Task: estimate the r2SCAN meta-GGA result for an O atom (bonded to 1 In, 1 Ga and 1 Zn; 3.84 Å from the defect) at interstitial H (charge -1; as H on metal; nearest metals Ga at 1.7 Å, In at 2.2 Å, Ga at 2.8 Å, Zn at 2.9 Å and In at 3.0 Å) in non-crystalline In–Ga–Zn oxide with [In]:[Ga]:[Zn] = 2:3:1 (remark: such values missed their lab check; a learned potential made the glass; usually not the lowest form at this charge; includes a lasting rearrangement of the glass).
Answer: C_Q(¹⁷O) 4.46 MHz and quadrupolar asymmetry parameter η_Q 0.17

Task: estimate the optB86b-vdW on r2SCAN geometries result for Ti migration by the vacancy mechanism in WC (P-6m2) (on W's site, paired with a vacancy of W) (remark: not checked against measurements; may not be converged with the cell's size).
Answer: E_b(solute–vacancy), with E_b > 0 for attraction 0.38 eV

Task: estimate the result of a collision-limit estimate on CCSD(T)//PBE0-D3(BJ) for the gas-phase reaction [IrCl(CO)2]2 → 2 IrCl(CO)2 (remark: not checked against measurements).
Answer: log10 of the upper limit to the high-pressure-limit rate constant (s⁻¹) at 200 °C -7.1, log10 of the upper limit to the high-pressure-limit rate constant (s⁻¹) at 300 °C -2.4 and log10 of the upper limit to the high-pressure-limit rate constant (s⁻¹) at 400 °C 0.8

Task: estimate the r2SCAN meta-GGA result for an Ir atom inserted into amorphous GeSe (q = +3, ensemble mean over amorphous models, lowest-energy site in each) (remark: this method missed its lab check; a learned potential made the glass).
Answer: minimum interatomic distance to Ir 2.39 Å